Simulation summary

Calculations on the band of the symmetric Si-C stretch of CH3 bonded to Si (mixed with the symmetric Si-O stretch of O bonded to two Si; one mode per cell) at the reacting site before the step O-SiMe3* + [AlMe2(OiPr)]2 → O-Al2Me3(OiPr)2* + SiMe4 (earlier: SiMe3(NMe2) binds at O-H and loses NMe2 as HNMe2) on α-cristobalite SiO2(101) with a single-silanol density of 4.9 nm⁻² (1.6 nm² cell) with GGA-PBEsol (remark: not checked against measurements; less sure, as it couples to atoms that were held) yield an infrared intensity per cell for polarization perpendicular to the surface of 4.9 km/mol. With r²SCAN+rVV10, we obtain for the band of the scissor of NH2 bonded to Si (7 modes per cell) at the reacting site before the step N-H* + HfI4 → N-HfI3* + HI on β-Si3N4(0001) with 6.0 NH2/nm² and 6.0 NH/nm² (1.5 nm² cell) (remark: not checked against measurements) an infrared intensity per cell for polarization perpendicular to the surface of 220 km/mol. With rev-vdW-DF2, we obtain for the band of the symmetric Mo-O stretch of O bonded to Mo (one mode per cell) at the reacting site before the step O-MoO2Cl* + H2O → O-MoO2(OH)* + HCl (earlier: MoO2Cl2 binds at O-H and loses Cl as HCl) on amorphous InGaZnO4 with 6.9 OH per nm² (1.2 nm² cell) (remark: not checked against measurements; one small patch, and a learned potential made the glass) an infrared intensity per cell for polarization perpendicular to the surface of 32 km/mol. With rev-vdW-DF2, we obtain for the band of the bend of SiH bonded to three Si (4 modes per cell) at the reacting site after the step SiHCl3(g) → SiHCl2* + Cl* (at two bonded surface atoms (bare Ge and bare Ge)) on otherwise hydrogen-terminated Si(110) surface (1.3 nm² cell) (remark: not checked against measurements; the product may have lower forms) an infrared intensity per cell for polarization perpendicular to the surface of 2.6 km/mol.